Computed values

amorphous InGaZnO4 of low density (5.53 g/cm³), O atom (of a hydroxyl; neighbours Ga at 1.91 Å (which has 4 O), Zn at 2.01 Å (4 O), In at 2.41 Å (6 O); H at 0.996 Å; 1.0 Å from the defect) at interstitial H (charge +1; as a hydroxyl; nearest metals Zn at 2.4 Å, Ga at 2.5 Å, Ga at 2.5 Å, In at 2.6 Å and In at 3.0 Å)
functional: r2SCAN ΔSCF
remark: a learned potential made the glass; without the cell's charged background, about 0.2 eV higher per unit of positive charge
O 1s XPS binding energy shift vs. the mean over O atoms in the defect-free film: 1.85 eV

amorphous multicomponent oxide with In, Ga and Zn cations in a mole ratio of 3:1:1, O atom (neighbours In at 2.07 Å (which has 5 O), In at 2.10 Å (5 O), In at 2.24 Å (6 O), In at 2.33 Å (6 O)), quenched, defect-free, sample ID 1
functional: HSE06 ΔSCF on r2SCAN geometries
remark: not checked against measurements; a learned potential made the glass
O 1s XPS binding energy shift vs. the mean over O atoms in the defect-free film: 0.07 eV

In2O3 (amorphous), O atom (neighbours In at 1.99 Å (which has 5 O), In at 2.06 Å (6 O), In at 2.11 Å (6 O)), quenched, defect-free, sample ID 3
functional: HSE06 ΔSCF on r2SCAN geometries
remark: not checked against measurements; a learned potential made the glass
O 1s XPS binding energy shift vs. the mean over O atoms in the defect-free film: -0.41 eV

clean TiN(100) slab, O atom (bonded to H and C, and to Ti of the surface; donating an H bond to N) of intact adsorbed iPrOH, coverage 0.86 × 10¹⁴ cm⁻²
functional: r2SCAN ΔSCF on r2SCAN+rVV10 geometries
remark: not checked against measurements; the hole is probably overscreened in this small cell
core-level O 1s binding-energy shift (relative to O bonded to H and C in gaseous iPrOH, after adding the adsorbate-free surface's work function): -1.57 eV
final-state (screening) part of the O 1s shift (relative to O bonded to H and C in gaseous iPrOH, after adding the adsorbate-free surface's work function): -2.70 eV

amorphous multicomponent oxide with In, Ga and Zn cations in a mole ratio of 2:1:2, O atom (neighbours Zn at 1.90 Å (which has 4 O), In at 2.13 Å (6 O), In at 2.15 Å (5 O); 3.86 Å from the defect) at an O vacancy holding one H (charge -1; as H on metal; the missing O was bonded to 3 In and 1 Ga; nearest metals Ga at 1.6 Å, In at 2.2 Å, In at 2.4 Å, In at 2.5 Å and Ga at 3.4 Å)
functional: HSE06 ΔSCF on r2SCAN geometries
remark: not checked against measurements; a learned potential made the glass; it may ionize in a larger cell; metals trap two of the electrons, and in HSE06 such forms are almost never as stable as charge +1; includes a lasting rearrangement of the glass; without the cell's charged background, about 0.2 eV higher per unit of positive charge
O 1s XPS binding energy shift vs. the mean over O atoms in the defect-free film: -0.74 eV

SiO2/strained-Si0.75Ge0.25(001) (in-plane lattice constant of Si), O atom (bonded to 2 Si at 1.61 to 1.67 Å with an angle of 137°; 2.8 Å from the defect's centre; 0.7 Å into the amorphous SiO2 from the interface) at interstitial H (charge -1; 3.3 Å into the amorphous SiO2 from the interface) in a stack
functional: HSE06 ΔSCF
remark: atoms' shifts narrowly missed their lab check; one small model of the interface; the alloy is an ordered stand-in; a bond of the stack has broken
O 1s core-level shift relative to the same atom in the defect-free structure: -0.51 eV

a-HfO2 and a-SiO2 between two TiN(001) electrodes (+1.7 O/nm²), O atom (bonded to 3 Hf at 2.05 to 2.25 Å; 2.9 Å from the defect's centre; 4.3 Å into the amorphous HfO2 from the electrode's outer plane) at interstitial O (2.0 Å into the amorphous HfO2 from the electrode's outer plane) in a stack
functional: LAK ΔSCF on r2SCAN geometries
remark: atoms' shifts narrowly missed their lab check; one small model of the interface; includes a wider rearrangement of the stack; atoms move off their sites; the shift's zero is unsure by a few tenths of an eV
ΔE_B(O 1s) relative to the mean E_B 3 to 5.5 Å from the metal in amorphous HfO2 without the defect: -0.28 eV

tetragonal rutile SnO2, Zn-Nb pair (Zn_Sn–Nb_Sn), charge -1, atom: O with 1 Nb at 1.87 Å, 1 Sn at 2.05 Å and 1 Zn at 2.32 Å, 1.9 Å from the defect
functional: HSE06 ΔSCF on r2SCAN geometries
remark: such values missed their lab check
E_B(O 1s) − E_B(O 1s, perfect crystal): -0.51 eV